r2SCAN predicts that interstitial H at the (110) twin boundary in MnP-type NiSi (1.47 solute atoms per nm²) has a nearest-neighbour H–Ni spacing (minimum) of 1.66 Å, a nearest-neighbour H–Si spacing (minimum) of 1.88 Å, a Bader charge on the hydrogen solute of -0.30 e and a dilation normal to the GB plane relative to the clean GB of 0.04 Å.
r2SCAN predicts that one H atom captured by the Si monovacancy in dinickel silicide (Pnma) (H next to 5 Ni) has a nearest H–Ni separation of 1.78 Å and a H–vacancy distance (vacancy on the nearest ideal Si site) of 1.25 Å.
RPBE predicts that H bound to a monovacancy in nickel (Fm$\bar{3}$m) (ferromagnetic, H next to 5 Ni) has a nearest H–Ni separation of 1.78 Å and a H–vacancy distance (vacancy on the nearest ideal Ni site) of 1.61 Å.
r2SCAN predicts that H trapped at a vacancy of Si in Ni3Si (Pm-3m) (H next to 3 Ni) has a nearest H–Ni separation of 1.66 Å and a H–vacancy distance (vacancy on the nearest ideal Si site) of 1.12 Å.
r2SCAN gives the H interstitial at the Σ5 (210)[001] symmetric tilt GB of CsCl-structured NiAl (2.73 solute atoms per nm²) a nearest-neighbour H–Ni spacing (minimum) of 1.61 Å, a Bader charge on the hydrogen solute of -0.31 e and a dilation normal to the GB plane relative to the clean GB of 0.05 Å.